Calculated properties

When wz-GaN with a cation-site Sc concentration of 50% ((0001) film at -2% biaxial strain, one quasi-random Ga24Sc24N48 cell, single domain) is calculated with PBEsol (remark: not checked against measurements), the piezoelectric stress coefficient e33 is 1.75 C m⁻², the piezoelectric stress coefficient e31 is -0.63 C m⁻², the piezoelectric stress coefficient e15 is -0.30 C m⁻² and the substrate-clamped piezoelectric coefficient (e31,f) is -1.81 C m⁻². We ran r2SCAN+rVV10 on HfO2:Ca (Pca2₁, 3.12% cation-site substitution, 1.56% of O sites vacant for charge balance) ((111) film at -1% biaxial strain, one quasi-random Hf31CaO63 cell, single domain, axis 1 the long one and 3 along the polarization as counted from fluorite) (remark: not checked against measurements) and found that its piezoelectric stress coefficient e33 is -1.45 C m⁻², its piezoelectric stress coefficient e31 is -1.17 C m⁻², its piezoelectric stress coefficient e32 is -1.46 C m⁻², its piezoelectric stress coefficient e15 is -0.15 C m⁻² and its piezoelectric stress coefficient e24 is 0.60 C m⁻².